Relaxed structures from a DFT study of N on O's site near the interface of amorphous Al2O3 on amorphous InGa3Zn2O8

They can include metastable forms and reference structures, such as a clean host or a free molecule. Learned potentials proposed many of the starting structures, and made any amorphous part.

A periodic cell (Al52Ga30In10NO157Zn20, charge +1), relaxed in r2SCAN:
270
Lattice="11 0 0 0 11 0 0 0 25.3497" pbc="T T T"
Ga 8.357 3.913 0.227
O 7.865 9.39 0.214
O 0.271 9.914 0.279
In 2.505 3.916 0.44
Zn 7.559 0.338 0.716
Zn 3.592 0.683 0.676
O 5.6 7.209 0.711
Ga 9.579 9.097 0.923
Ga 5.536 5.247 0.955
Ga 3.434 7.358 0.994
O 8.945 5.472 1.149
O 5.789 3.2 1.21
O 3.679 5.484 1.152
In 10.979 6.199 1.239
O 1.51 7.737 1.183
O 8.972 2.828 1.61
O 2.985 2.296 1.669
Zn 10.916 2.876 1.691
O 3.288 10.105 1.718
O 0.355 0.995 1.761
Zn 1.436 9.709 1.896
O 8.976 10.559 2.139
O 6.267 0.351 2.184
O 0.793 4.466 2.307
O 9.862 7.801 2.317
Ga 6.036 2.097 2.619
O 6.008 5.518 2.79
Zn 8.297 6.407 2.763
O 3.928 7.829 2.773
O 7.255 8.004 3.101
Ga 10.285 0.384 3.156
Zn 8.681 3.678 3.274
Ga 5.618 7.293 3.324
Ga 2.818 2.012 3.448
Ga 3.852 9.864 3.439
In 7.285 10.018 3.478
O 0.373 9.836 3.595
O 7.276 2.45 3.947
O 4.642 2.545 3.86
Zn 4.777 4.578 3.893
O 0.948 6.72 3.852
Ga 10.707 8.073 3.952
O 2.868 0.345 4.123
Ga 1.263 4.817 4.061
O 10.007 1.863 4.281
O 8.721 5.241 4.303
Zn 2.792 7.136 4.312
O 5.413 9.775 4.406
O 1.748 2.947 4.571
O 3.107 5.209 4.665
O 8.66 10.681 4.943
O 2.942 8.912 5.032
Zn 1.599 10.349 5.112
Ga 8.315 1.525 5.217
O 5.149 7.223 5.151
Ga 5.486 2.452 5.556
O 5.908 4.259 5.614
O 10.051 8.007 5.635
Zn 10.708 2.922 5.848
O 0.529 4.708 5.813
Ga 4.602 8.851 5.967
O 6.651 1.149 6.111
In 7.827 4.98 6.212
Zn 4.823 5.855 6.396
O 8.766 2.853 6.522
In 2.457 3.874 6.498
Zn 10.766 6.34 6.595
O 4.042 2.424 6.732
In 9.147 9.581 6.705
O 0.6 10.304 6.708
O 4.521 10.446 7.007
O 7.109 9.179 7.231
O 0.966 2.475 7.439
O 1.386 7.046 7.449
Ga 6.303 10.814 7.363
O 9.228 5.696 7.492
O 6.341 5.998 7.631
Zn 1.551 0.613 7.727
O 3.667 5.073 7.741
O 4.242 8.038 7.771
Ga 0.902 8.739 7.761
O 8.9 0.258 8.103
Ga 4.439 1.917 8.448
O 10.154 8.783 8.428
In 8.042 2.209 8.507
O 6.115 1.151 8.697
Zn 2.923 6.703 8.678
Ga 3.874 9.762 8.684
In 6.215 7.813 8.758
O 3.128 0.753 8.915
Ga 5.458 4.819 8.92
O 2.055 9.492 8.943
O 7.135 3.988 9.1
Ga 0.372 2.738 9.19
Zn 8.782 5.142 9.264
O 9.676 3.233 9.615
O 0.253 0.896 9.742
O 4.499 3.29 9.67
O 5.482 9.664 9.66
Ga 9.584 10.957 9.828
O 1.59 3.942 9.883
O 4.886 6.303 9.922
O 7.84 7.23 9.928
Ga 9.559 7.861 9.882
Zn 1.891 0.052 10.359
O 10.158 6.205 10.369
Zn 6.279 0.225 10.556
O 8.178 1.026 10.554
O 2.224 6.928 10.655
Ga 3.091 3.335 10.836
O 9.781 9.444 10.94
In 0.83 5.406 11.228
O 2.978 9.883 11.363
O 2.446 1.806 11.64
In 9.193 2.584 11.68
Zn 7.845 6.306 11.713
Ga 4.392 6.428 11.694
Ga 2.214 8.345 11.882
O 5.309 1.046 12.035
O 3.486 4.72 12.024
O 8.322 4.476 12.143
O 0.184 3.367 12.316
O 6.068 6.88 12.38
Zn 3.631 0.271 12.546
O 10.191 0.868 12.644
Ga 0.912 1.535 12.772
Ga 9.843 9.108 12.79
O 8.506 7.817 12.934
O 3.534 7.55 12.953
O 0.634 8.361 12.952
O 0.591 5.668 13.28
Ga 6.215 1.861 13.36
Ga 6.746 8.224 13.502
O 1.935 0.169 13.55
O 8.054 2.122 13.593
O 6.043 3.68 13.607
Zn 4.23 4.22 13.685
O 6.591 10.028 13.736
Al 7.829 4.144 13.805
Al 0.117 4.122 13.996
Al 0.719 7.111 14.24
O 9.675 9.947 14.414
Ga 9.339 0.821 14.473
O 0.545 2.33 14.561
O 9.486 4.177 14.667
O 7.462 5.651 14.767
Al 3.789 7.595 14.77
O 4.219 5.743 14.97
O 5.54 1.359 15.07
O 5.774 7.651 15.076
O 3.416 9.385 15.088
O 2.137 6.92 15.208
Al 2.027 10.531 15.163
O 10.374 7.267 15.336
Al 6.458 10.816 15.276
O 3.36 3.385 15.354
N 10.503 1.866 15.641
O 1.061 4.368 15.612
Al 5.876 5.843 15.628
Al 8.81 6.457 15.685
Al 2.618 5.266 15.782
O 8.036 0.333 15.903
Al 1.752 2.619 15.908
Al 9.976 8.98 15.942
O 0.701 9.688 16.032
O 2.4 0.992 16.089
Al 4.852 2.676 16.126
O 8.305 8.173 16.101
Al 9.652 3.509 16.389
O 5.815 4.15 16.438
O 5.774 9.807 16.517
Al 4.108 9.38 16.746
Al 6.641 8.229 16.753
O 8.963 5.172 16.949
O 8.04 2.843 16.97
O 4.098 7.663 16.991
O 6.674 6.384 17.203
Al 7.29 4.445 17.395
Al 7.986 1.163 17.472
O 2.664 5.335 17.546
O 4.406 1.978 17.652
O 2.948 10.197 17.663
O 1.667 2.666 17.757
Al 1.194 9.642 17.769
Al 2.792 1.02 17.94
O 10.368 3.459 18.108
Al 2.947 7.006 18.141
O 10.278 9.137 18.105
O 1.474 7.965 18.213
O 6.588 0.597 18.354
O 9.455 0.83 18.414
Al 1.341 4.397 18.384
Al 0.01 1.835 18.519
O 0.199 5.729 18.538
O 6.942 8.557 18.481
O 1.003 0.271 18.552
Al 9.536 5.067 18.931
Al 10.834 7.445 18.941
Al 7.328 6.853 18.951
O 7.572 4.792 19.103
O 9.081 6.872 19.07
Al 5.227 1.571 19.221
Al 9.548 10.278 19.33
Al 6.453 10.051 19.442
O 4.776 9.368 19.618
O 3.481 0.967 19.67
O 3.541 6.807 19.767
O 6.049 2.917 20.142
O 1.987 4.289 20.086
O 6.04 6.459 20.109
O 0.571 1.952 20.218
O 8.067 10.151 20.226
Al 1.087 0.194 20.465
Al 6.222 4.712 20.546
O 5.774 0.468 20.641
Al 4.985 7.857 20.62
O 2.186 9.773 20.579
O 9.885 4.706 20.65
O 0.282 7.502 20.657
Al 3.874 10.492 20.683
O 10.542 10.365 20.75
Al 3.041 5.535 20.858
Al 1.396 3.058 21.258
O 4.458 4.616 21.4
Al 6.657 1.816 21.5
Al 0.131 5.845 21.541
Al 1.81 8.183 21.53
O 6.348 8.67 21.52
O 1.885 6.283 21.948
O 3.68 8.226 21.872
Al 7.712 9.622 21.888
O 8.341 2.367 21.963
O 7.273 4.896 22.034
Al 8.959 4.231 22.134
O 1.093 0.457 22.255
O 2.772 2.474 22.257
O 0.493 4.009 22.396
O 3.991 10.948 22.49
Al 10.716 10.218 22.582
Al 4.216 3.412 22.68
O 9.845 6.052 22.747
O 9.193 9.085 22.705
O 7.191 0.143 22.842
O 5.705 2.474 22.854
O 0.906 8.869 23.026
Al 2.564 0.848 23.05
Al 6.653 5.785 23.446
O 5.082 6.417 23.399
Al 8.541 1.409 23.47
Al 9.321 7.497 23.539
Al 4.282 7.931 23.479
Al 5.459 10.831 23.525
O 10.033 0.504 23.87
O 9.318 3.77 23.936
O 7.65 7.14 24.028
Al 0.084 3.98 24.078
O 5.47 9.159 24.114
O 4.1 3.507 24.437
O 2.956 8.041 24.63
O 2.146 0.563 24.699
Al 5.755 2.612 24.78
O 6.689 4.602 24.829
Al 1.126 8.413 24.776
O 5.17 0.88 24.908
O 7.581 1.938 24.874
O 0.965 5.186 24.992
O 10.342 7.719 24.976
O 0.557 2.611 25.087
Al 6.65 8.218 25.063
Al 0.442 0.768 25.24

A periodic cell (Al52Ga30In10NO157Zn20, charge +1), relaxed in r2SCAN:
270
Lattice="11 0 0 0 11 0 0 0 25.3497" pbc="T T T"
O 7.866 9.375 0.218
Ga 8.334 3.904 0.279
O 0.281 9.911 0.287
In 2.515 3.908 0.447
Zn 7.513 0.305 0.653
Zn 3.611 0.671 0.685
O 5.607 7.203 0.717
Ga 9.585 9.094 0.929
Ga 5.541 5.246 0.955
Ga 3.442 7.355 0.998
O 8.957 5.472 1.129
O 5.82 3.199 1.212
O 3.686 5.48 1.152
In 10.992 6.198 1.242
O 1.518 7.734 1.188
O 9 2.827 1.633
O 3.009 2.288 1.675
Zn 10.942 2.872 1.713
O 3.298 10.094 1.725
O 0.375 0.992 1.778
Zn 1.446 9.698 1.906
O 8.99 10.549 2.138
O 6.279 0.343 2.175
O 0.815 4.469 2.309
O 9.872 7.788 2.321
Ga 6.053 2.086 2.619
O 6.021 5.511 2.789
Zn 8.307 6.386 2.765
O 3.94 7.819 2.778
O 7.271 7.992 3.101
Ga 10.291 0.373 3.161
Zn 8.713 3.642 3.317
Ga 5.632 7.287 3.326
Ga 3.867 9.855 3.445
Ga 2.836 2.001 3.453
In 7.303 10.011 3.465
O 0.384 9.826 3.604
O 4.66 2.534 3.862
Zn 4.797 4.568 3.897
O 0.964 6.715 3.86
O 7.286 2.425 3.959
Ga 10.717 8.062 3.957
O 2.882 0.336 4.131
Ga 1.283 4.812 4.066
O 10.014 1.858 4.286
O 8.734 5.228 4.308
Zn 2.809 7.129 4.32
O 5.433 9.766 4.403
O 1.763 2.941 4.57
O 3.126 5.202 4.67
O 8.675 10.667 4.943
O 2.962 8.905 5.039
Zn 1.614 10.336 5.12
Ga 8.327 1.504 5.233
O 5.168 7.215 5.154
Ga 5.505 2.438 5.558
O 5.924 4.247 5.616
O 10.061 7.991 5.641
O 0.545 4.699 5.817
Zn 10.717 2.917 5.86
Ga 4.626 8.844 5.97
O 6.666 1.136 6.129
In 7.838 4.972 6.221
Zn 4.835 5.845 6.398
O 8.779 2.841 6.529
In 2.471 3.86 6.501
Zn 10.78 6.328 6.604
O 4.058 2.413 6.733
In 9.155 9.563 6.708
O 0.611 10.289 6.714
O 4.539 10.435 7.012
O 7.119 9.161 7.236
O 0.976 2.466 7.444
Ga 6.32 10.8 7.382
O 9.244 5.68 7.498
O 1.398 7.034 7.461
O 6.352 5.986 7.634
Zn 1.552 0.602 7.737
O 3.681 5.06 7.742
O 4.257 8.027 7.773
Ga 0.913 8.728 7.772
O 8.9 0.242 8.105
Ga 4.448 1.903 8.45
O 10.163 8.774 8.436
In 8.05 2.197 8.515
O 6.123 1.14 8.709
Zn 2.941 6.692 8.681
Ga 3.885 9.749 8.686
In 6.226 7.797 8.767
O 3.137 0.739 8.916
Ga 5.468 4.804 8.924
O 2.068 9.475 8.954
O 7.146 3.977 9.103
Ga 0.381 2.728 9.196
Zn 8.796 5.133 9.274
O 9.685 3.221 9.621
O 0.263 0.879 9.736
O 4.507 3.276 9.674
O 5.495 9.653 9.662
Ga 9.591 10.943 9.83
O 1.602 3.928 9.888
O 4.898 6.288 9.924
O 7.855 7.204 9.931
Ga 9.572 7.846 9.89
Zn 1.904 0.042 10.366
O 10.189 6.195 10.363
Zn 6.286 0.215 10.568
O 8.188 1.014 10.558
O 2.267 6.913 10.678
Ga 3.101 3.316 10.843
O 9.784 9.431 10.945
In 0.853 5.394 11.236
O 2.988 9.874 11.373
O 2.45 1.787 11.643
In 9.2 2.573 11.687
Zn 7.829 6.294 11.721
Ga 4.371 6.425 11.691
Ga 2.221 8.341 11.902
O 5.313 1.037 12.043
O 3.485 4.704 12.03
O 8.326 4.468 12.145
O 0.193 3.354 12.321
O 6.055 6.877 12.378
Zn 3.638 0.258 12.561
O 10.196 0.857 12.649
Ga 0.917 1.521 12.781
Ga 9.839 9.092 12.795
O 8.498 7.807 12.936
O 3.533 7.542 12.975
O 0.633 8.347 12.957
O 0.599 5.656 13.285
Ga 6.218 1.85 13.37
Ga 6.737 8.214 13.505
O 1.94 0.155 13.562
O 8.058 2.111 13.597
O 6.048 3.67 13.61
Zn 4.236 4.213 13.692
O 6.585 10.018 13.744
Al 7.833 4.133 13.808
Al 0.122 4.11 14
Al 0.723 7.098 14.246
O 9.676 9.935 14.418
Ga 9.341 0.809 14.479
O 0.549 2.318 14.566
O 9.49 4.164 14.668
O 7.465 5.639 14.77
Al 3.791 7.586 14.792
O 4.221 5.732 14.98
O 5.541 1.348 15.08
O 5.778 7.638 15.085
O 3.42 9.377 15.104
O 2.136 6.908 15.221
Al 2.031 10.521 15.178
O 10.374 7.257 15.336
Al 6.457 10.803 15.286
O 3.362 3.375 15.362
N 10.507 1.854 15.646
O 1.061 4.357 15.618
Al 5.879 5.829 15.634
Al 8.811 6.447 15.691
Al 2.62 5.253 15.79
O 8.038 0.321 15.908
Al 1.754 2.609 15.915
Al 9.978 8.969 15.945
O 0.7 9.678 16.042
O 2.404 0.985 16.098
Al 4.851 2.663 16.138
O 8.309 8.163 16.11
Al 9.656 3.497 16.391
O 5.818 4.136 16.443
O 5.778 9.792 16.527
Al 6.646 8.215 16.761
Al 4.111 9.37 16.765
O 8.044 2.831 16.969
O 8.967 5.16 16.951
O 4.093 7.65 16.994
O 6.678 6.367 17.209
Al 7.294 4.429 17.399
Al 7.985 1.151 17.479
O 2.665 5.323 17.552
O 4.41 1.97 17.668
O 2.944 10.19 17.67
O 1.667 2.658 17.763
Al 1.19 9.633 17.781
Al 2.791 1.014 17.951
O 10.37 3.453 18.112
Al 2.943 6.994 18.148
O 10.279 9.129 18.122
O 1.474 7.959 18.232
O 6.59 0.583 18.359
O 9.457 0.824 18.418
Al 1.341 4.388 18.39
Al 0.01 1.827 18.525
O 0.203 5.726 18.537
O 6.942 8.537 18.491
O 1 0.263 18.559
Al 9.54 5.061 18.92
Al 7.325 6.834 18.962
Al 10.831 7.438 18.955
O 7.579 4.766 19.108
O 9.078 6.859 19.073
Al 5.233 1.561 19.24
Al 9.546 10.276 19.342
Al 6.446 10.029 19.45
O 4.763 9.34 19.606
O 3.461 0.965 19.681
O 3.538 6.79 19.772
O 1.987 4.281 20.093
O 6.034 6.423 20.11
O 0.57 1.945 20.224
O 6.071 2.87 20.187
O 8.062 10.157 20.232
Al 1.093 0.186 20.47
O 5.734 0.427 20.628
Al 6.227 4.67 20.554
O 9.899 4.72 20.644
Al 4.986 7.836 20.614
O 2.189 9.764 20.59
O 0.27 7.489 20.678
Al 3.886 10.487 20.68
O 10.543 10.363 20.761
Al 3.045 5.523 20.868
Al 1.407 3.043 21.26
O 4.46 4.6 21.407
Al 1.809 8.181 21.539
O 6.362 8.644 21.495
Al 6.685 1.714 21.567
Al 0.136 5.834 21.554
O 8.367 2.384 21.948
O 3.683 8.205 21.873
Al 7.695 9.64 21.901
O 7.284 4.896 22.039
O 1.885 6.272 21.959
Al 8.962 4.236 22.097
O 1.092 0.46 22.262
O 2.778 2.468 22.27
O 0.491 3.988 22.398
O 3.983 10.934 22.499
Al 10.706 10.233 22.594
Al 4.229 3.397 22.686
O 9.186 9.095 22.725
O 7.112 0.151 22.784
O 9.844 5.995 22.793
O 5.718 2.471 22.872
O 0.9 8.873 23.032
Al 2.565 0.838 23.055
Al 6.656 5.783 23.444
O 5.08 6.4 23.415
Al 9.325 7.49 23.54
Al 4.283 7.917 23.481
Al 5.456 10.816 23.522
Al 8.752 1.725 23.564
O 10.072 0.564 23.906
O 9.336 3.609 23.933
O 7.653 7.137 24.021
Al 0.108 3.972 24.082
O 5.472 9.143 24.112
O 4.11 3.494 24.448
O 2.958 8.036 24.633
O 2.165 0.555 24.708
Al 5.762 2.596 24.779
O 6.711 4.609 24.831
Al 1.131 8.414 24.779
O 5.197 0.857 24.925
O 7.588 1.956 24.892
O 0.967 5.189 24.99
O 10.347 7.717 24.977
O 0.599 2.619 25.108
Al 6.652 8.207 25.06
Al 0.469 0.765 25.261

A periodic cell (Al52Ga30In10NO157Zn20, charge +3), relaxed in r2SCAN:
270
Lattice="11 0 0 0 11 0 0 0 25.3497" pbc="T T T"
O 7.872 9.394 0.221
Ga 8.342 3.91 0.272
O 0.303 9.936 0.291
In 2.533 3.926 0.441
Zn 7.509 0.326 0.628
Zn 3.638 0.698 0.697
O 5.607 7.214 0.674
Ga 5.553 5.258 0.945
Ga 9.601 9.125 0.917
Ga 3.469 7.369 0.989
O 8.973 5.485 1.107
O 5.839 3.222 1.208
O 3.7 5.492 1.167
In 0.006 6.224 1.234
O 1.544 7.754 1.192
O 9.005 2.843 1.64
O 3.027 2.317 1.681
Zn 10.945 2.904 1.709
O 3.312 10.12 1.731
O 0.402 1.027 1.787
Zn 1.464 9.713 1.905
O 9.004 10.58 2.12
O 6.272 0.371 2.152
O 0.812 4.499 2.314
O 9.879 7.813 2.313
Ga 6.044 2.106 2.612
Zn 8.317 6.42 2.713
O 6.036 5.527 2.779
O 3.971 7.841 2.771
Ga 10.303 0.402 3.143
O 7.28 8.01 3.084
Zn 8.682 3.687 3.292
Ga 5.651 7.294 3.332
Ga 3.887 9.892 3.442
In 7.301 10.029 3.403
Ga 2.821 2.02 3.451
O 0.383 9.849 3.6
O 4.65 2.556 3.858
Zn 4.775 4.587 3.851
O 0.963 6.749 3.876
Ga 10.715 8.092 3.945
O 7.269 2.455 3.964
O 2.893 0.363 4.144
Ga 1.276 4.851 4.059
O 10.018 1.857 4.303
O 8.747 5.275 4.278
Zn 2.814 7.162 4.269
O 5.452 9.809 4.399
O 1.752 2.965 4.579
O 3.126 5.234 4.666
O 8.614 10.696 4.917
O 2.98 8.917 5.033
Zn 1.623 10.336 5.098
Ga 8.325 1.539 5.216
O 5.222 7.236 5.165
Ga 5.499 2.476 5.544
O 5.902 4.287 5.589
O 10.08 8.03 5.649
Zn 10.724 2.956 5.822
O 0.539 4.737 5.812
Ga 4.658 8.869 5.94
In 7.814 5.031 6.149
O 6.69 1.236 6.209
Zn 4.821 5.856 6.382
O 8.777 2.927 6.491
In 2.474 3.896 6.47
Zn 10.741 6.335 6.577
In 9.073 9.57 6.629
O 4.053 2.453 6.731
O 0.606 10.344 6.692
O 4.55 10.453 6.993
O 7.076 9.158 7.236
Ga 6.322 10.828 7.385
O 0.971 2.552 7.488
O 9.167 5.772 7.484
Zn 1.561 0.685 7.635
O 1.252 7.064 7.582
O 3.634 5.105 7.745
O 6.325 5.944 7.657
O 4.239 8.038 7.738
Ga 0.846 8.799 7.753
O 8.788 0.295 7.987
Ga 4.4 1.911 8.445
In 7.956 2.233 8.383
O 10.079 8.972 8.468
Zn 2.918 6.775 8.604
Ga 3.86 9.761 8.643
O 6.068 1.152 8.739
In 6.18 7.784 8.749
O 3.094 0.722 8.852
Ga 5.396 4.8 8.934
O 2.054 9.432 8.945
Ga 0.293 2.694 9.209
O 7.067 3.942 9.22
Zn 8.675 5.157 9.212
O 9.59 3.205 9.602
Ga 9.563 10.848 9.646
O 0.188 0.842 9.67
O 4.361 3.295 9.661
O 5.446 9.629 9.661
Ga 9.497 7.875 9.828
O 4.901 6.298 9.932
O 7.804 7.195 9.936
O 1.365 3.827 10.229
Zn 1.849 0.012 10.274
O 10.126 6.234 10.314
Zn 6.247 0.17 10.549
O 8.157 0.842 10.526
O 2.353 6.976 10.669
Ga 3.038 3.285 10.921
O 9.777 9.422 10.93
In 0.864 5.639 11.118
O 2.975 9.882 11.314
In 8.93 2.496 11.528
O 2.407 1.668 11.566
Zn 7.813 6.255 11.722
Ga 4.37 6.424 11.685
Ga 2.265 8.38 11.93
O 5.252 1.052 12.008
O 3.48 4.706 12.047
O 8.437 4.43 12.196
O 6.053 6.824 12.413
Zn 3.651 0.172 12.534
O 10.27 1.321 12.712
Ga 9.829 8.962 12.713
Ga 1.089 1.366 12.873
O 8.46 7.77 12.931
O 0.608 8.191 12.867
O 3.56 7.561 12.99
O 0.459 5.492 13.192
Ga 6.061 1.878 13.371
O 7.914 2.02 13.484
Ga 6.707 8.221 13.488
O 6.053 3.706 13.615
O 1.966 10.942 13.598
Zn 4.229 4.272 13.719
O 6.549 10.034 13.739
Al 7.854 4.075 13.825
O 1.367 2.833 13.916
Al 0.232 4.123 14.221
Al 0.69 6.971 14.17
O 9.72 9.992 14.248
Ga 9.068 0.75 14.298
O 9.555 3.807 14.699
O 7.587 5.592 14.777
Al 3.791 7.561 14.824
O 4.276 5.771 15.004
O 5.486 1.383 15.095
O 2.109 6.784 15.134
O 5.868 7.642 15.106
O 10.344 7.242 15.248
O 3.457 9.305 15.175
Al 2.127 10.481 15.288
Al 6.35 10.807 15.293
O 0.289 1.487 15.529
O 3.429 3.497 15.467
Al 5.954 5.847 15.614
N 10.105 1.803 15.658
Al 1.872 2.606 15.805
O 1.004 4.316 15.814
Al 8.768 6.523 15.806
Al 10.016 9 15.787
O 7.954 0.308 15.874
Al 2.679 5.222 15.854
O 2.612 1.022 16.021
O 8.374 8.275 16.114
O 0.663 9.72 16.062
Al 4.879 2.709 16.207
O 5.851 4.19 16.459
Al 9.591 3.51 16.552
O 5.756 9.784 16.556
Al 6.709 8.271 16.782
Al 4.122 9.312 16.886
O 7.989 2.827 17.041
O 9.002 5.154 16.952
O 4.096 7.584 17.005
O 6.826 6.408 17.162
Al 7.952 1.115 17.495
Al 7.291 4.45 17.452
O 2.699 5.304 17.597
O 2.87 10.207 17.591
O 4.438 2.016 17.721
O 1.666 2.615 17.732
Al 1.143 9.619 17.838
Al 2.81 1.043 17.953
O 10.366 3.419 18.173
Al 2.951 6.964 18.185
O 1.498 7.934 18.209
O 10.344 9.12 18.251
O 6.58 0.547 18.385
O 9.482 0.809 18.362
Al 1.361 4.36 18.387
O 0.219 5.702 18.548
O 6.982 8.544 18.511
O 1 0.274 18.582
Al 0.026 1.819 18.617
Al 9.568 5.071 18.997
Al 7.365 6.857 19.007
Al 10.868 7.43 18.988
O 7.612 4.793 19.137
O 9.113 6.858 19.09
Al 5.251 1.54 19.27
Al 9.58 10.294 19.376
O 4.723 9.336 19.516
Al 6.455 9.981 19.557
O 3.463 0.936 19.676
O 3.552 6.786 19.798
O 2.008 4.276 20.098
O 6.042 6.426 20.103
O 6.107 2.862 20.191
O 0.593 1.951 20.278
O 8.099 10.245 20.25
Al 1.125 0.188 20.505
Al 6.231 4.666 20.576
Al 4.973 7.838 20.572
O 2.184 9.746 20.571
O 5.723 0.414 20.656
O 9.932 4.712 20.691
O 0.307 7.462 20.703
Al 3.886 10.457 20.688
O 10.561 10.402 20.8
Al 3.066 5.512 20.889
Al 1.444 3.055 21.29
O 6.392 8.755 21.305
O 4.485 4.586 21.401
Al 6.71 1.711 21.575
Al 0.185 5.823 21.609
Al 1.827 8.183 21.556
O 3.72 8.269 21.853
Al 7.734 9.678 21.903
O 8.387 2.394 21.953
O 7.3 4.91 22.041
O 1.94 6.286 21.992
Al 8.966 4.238 22.122
O 1.132 0.454 22.289
O 2.811 2.468 22.279
O 0.559 4.025 22.424
O 3.991 10.934 22.505
Al 10.73 10.25 22.62
Al 4.255 3.398 22.693
O 9.202 9.104 22.73
O 7.135 0.166 22.792
O 9.875 5.998 22.825
O 5.74 2.472 22.876
O 0.917 8.877 23.04
Al 2.596 0.849 23.079
O 5.101 6.431 23.34
Al 6.668 5.8 23.441
Al 9.349 7.501 23.547
Al 4.295 7.938 23.467
Al 5.47 10.841 23.515
Al 8.779 1.739 23.568
O 10.095 0.579 23.916
O 9.36 3.618 23.93
O 7.666 7.16 23.998
Al 0.126 4.004 24.095
O 5.518 9.15 24.051
O 4.136 3.516 24.451
O 2.983 8.057 24.628
O 2.191 0.585 24.731
Al 5.782 2.612 24.778
O 6.722 4.629 24.824
Al 1.154 8.434 24.786
O 5.221 0.869 24.928
O 7.608 1.984 24.89
O 0.992 5.218 24.998
O 10.362 7.743 24.985
Al 6.67 8.226 25.043
O 0.615 2.647 25.116
Al 0.494 0.792 25.271
